Calculated properties

According to diffusion Monte Carlo on cohesion (with LDA's fixed nodes, against r²SCAN), O₃SeSi₂ (space group Ima2) has a DMC correction to the cohesive energy of 0.04 eV per atom.

At the diffusion Monte Carlo on cohesion (with LDA's fixed nodes, against r²SCAN) level, LiAlB4C4 (space group Cmce) shows a DMC correction to the cohesive energy of -0.06 eV per atom.

At the diffusion Monte Carlo on cohesion (with LDA's fixed nodes, against r²SCAN) level, chalcopyrite BeN₂Si shows a DMC correction to the cohesive energy of -0.06 eV per atom.

At the diffusion Monte Carlo on cohesion (with LDA's fixed nodes, against r²SCAN+rVV10) level, rock salt ClNa (space group Fm3̄m) shows a DMC correction to the cohesive energy of -0.04 eV per atom.

According to diffusion Monte Carlo on cohesion (with LDA's fixed nodes, against r²SCAN+rVV10), C₆F₁₂Te₂ (space group P2₁/c) has a DMC correction to the cohesive energy of -0.13 eV per atom.

According to diffusion Monte Carlo on cohesion (with LDA's fixed nodes, against r²SCAN), Be₆NP₃ (space group P1) has a DMC correction to the cohesive energy of -0.26 eV per atom.

At the diffusion Monte Carlo on cohesion (with LDA's fixed nodes, against r²SCAN) level, BaMg₂P₂ (barium magnesium phosphide) (space group P3̄m1) shows a DMC correction to the cohesive energy of -0.13 eV per atom.

According to diffusion Monte Carlo on cohesion (with LDA's fixed nodes, against r²SCAN), α-B₂O₃ has a DMC correction to the cohesive energy of -0.01 eV per atom.

According to diffusion Monte Carlo on cohesion (with LDA's fixed nodes, against r²SCAN), Be13Si2P6 (space group I-43m) has a DMC correction to the cohesive energy of -0.35 eV per atom.

At the diffusion Monte Carlo on cohesion (with LDA's fixed nodes, against r²SCAN+rVV10) level, Be₇N₂O₄ (space group P6₃/mmc) shows a DMC correction to the cohesive energy of -0.28 eV per atom.

According to diffusion Monte Carlo on cohesion (with LDA's fixed nodes, against r²SCAN), B₆P (space group R3̄m) has a DMC correction to the cohesive energy of -0.12 eV per atom.

At the diffusion Monte Carlo on cohesion (with LDA's fixed nodes, against r²SCAN) level, anti-PbCl2-type Cs₂Se shows a DMC correction to the cohesive energy of 0.14 eV per atom.

At the diffusion Monte Carlo on cohesion (with LDA's fixed nodes, against r²SCAN+rVV10) level, SrBC2 (space group C2/m) shows a DMC correction to the cohesive energy of -0.19 eV per atom.

According to diffusion Monte Carlo on cohesion (with LDA's fixed nodes, against r²SCAN), alpha-BeCl2 (space group Ibam) has a DMC correction to the cohesive energy of -0.06 eV per atom.

At the diffusion Monte Carlo on cohesion (with LDA's fixed nodes, against r²SCAN) level, rutile-type H₂Mg shows a DMC correction to the cohesive energy of -0.02 eV per atom.

At the diffusion Monte Carlo on cohesion (with LDA's fixed nodes, against r²SCAN) level, AlC₄NSi₄ (space group R3m) shows a DMC correction to the cohesive energy of 0.05 eV per atom.

At the diffusion Monte Carlo on cohesion (with LDA's fixed nodes, against r²SCAN) level, takedaite (B₂Ca₃O₆) shows a DMC correction to the cohesive energy of -0.12 eV per atom.

According to diffusion Monte Carlo on cohesion (with LDA's fixed nodes, against r²SCAN), cristobalite-type NOP (space group I2₁2₁2₁) has a DMC correction to the cohesive energy of -0.05 eV per atom.

According to diffusion Monte Carlo on cohesion (with LDA's fixed nodes, against r²SCAN+rVV10), AsB₃P₂ (space group Imm2) has a DMC correction to the cohesive energy of -0.19 eV per atom.

At the diffusion Monte Carlo on cohesion (with LDA's fixed nodes, against r²SCAN) level, ordered Cs₂Te₀.₂₅Se₀.₇₅ (space group Pm3̄m) shows a DMC correction to the cohesive energy of 0.17 eV per atom.

According to diffusion Monte Carlo on cohesion (with LDA's fixed nodes, against r²SCAN+rVV10), r-BS (space group R-3m) has a DMC correction to the cohesive energy of -0.18 eV per atom.

At the diffusion Monte Carlo on cohesion (with LDA's fixed nodes, against r²SCAN+rVV10) level, AsO₅Sb (space group C2/c) shows a DMC correction to the cohesive energy of 0.00 eV per atom.

According to diffusion Monte Carlo on cohesion (with LDA's fixed nodes, against r²SCAN), C₂ClCs₃N₂ (space group P3̄m1) has a DMC correction to the cohesive energy of 0.07 eV per atom.

At the diffusion Monte Carlo on cohesion (with LDA's fixed nodes, against r²SCAN) level, LiBe3AlC2H2 (space group P63mc) shows a DMC correction to the cohesive energy of -0.13 eV per atom.

At the diffusion Monte Carlo on cohesion (with LDA's fixed nodes, against r²SCAN) level, BaSrBr4 (space group P21/m) shows a DMC correction to the cohesive energy of 0.12 eV per atom.

According to diffusion Monte Carlo on cohesion (with LDA's fixed nodes, against r²SCAN), wurtzite-derived Mg₂N₃Sb has a DMC correction to the cohesive energy of 0.06 eV per atom.

At the diffusion Monte Carlo on cohesion (with LDA's fixed nodes, against r²SCAN) level, CaCl₂O₈ (space group P3̄) shows a DMC correction to the cohesive energy of -0.20 eV per atom.

According to diffusion Monte Carlo on cohesion (with LDA's fixed nodes, against r²SCAN), AlO₄P (space group I4̄) has a DMC correction to the cohesive energy of -0.01 eV per atom.

According to diffusion Monte Carlo on cohesion (with LDA's fixed nodes, against r²SCAN), CF-type Al₂CaO₄ has a DMC correction to the cohesive energy of -0.04 eV per atom.

According to diffusion Monte Carlo on cohesion (with LDA's fixed nodes, against r²SCAN), B₂MgO₄ (space group P2₁/c) has a DMC correction to the cohesive energy of -0.06 eV per atom.

At the diffusion Monte Carlo on cohesion (with LDA's fixed nodes, against r²SCAN) level, I₂OSi (space group Pna2₁) shows a DMC correction to the cohesive energy of 0.08 eV per atom.

According to diffusion Monte Carlo on cohesion (with LDA's fixed nodes, against r²SCAN), antifluorite Na₂O has a DMC correction to the cohesive energy of 0.02 eV per atom.